{"compound": "a shorted capacitor of polar (Pca21) Hf0.5Zr0.5O2 (001) between RuAl(110) electrodes", "system": "8 cation planes thick, ordered alloy, CsCl-type RuAl strained to fit the film, abrupt single-domain model, polarization counted from cubic fluorite, with 1/2 H added for each outermost cation at its top interface, polarized away from the top interface, at the interface that the polarization points away from", "method": "r2SCAN+rVV10", "remark": "not checked against measurements", "number of contacts from film Hf to electrode Ru, normalized by interface area [per nm²]": 6.3, "shortest Hf(film)–Ru(electrode) distance [angstrom]": 2.83, "average length of interfacial contacts between Hf atoms of the film and Ru atoms of the electrode [angstrom]": 3.32, "number of contacts from film Zr to electrode Al, normalized by interface area [per nm²]": 3.8, "shortest Zr(film)–Al(electrode) distance [angstrom]": 3.01, "average length of interfacial contacts between Zr atoms of the film and Al atoms of the electrode [angstrom]": 3.20}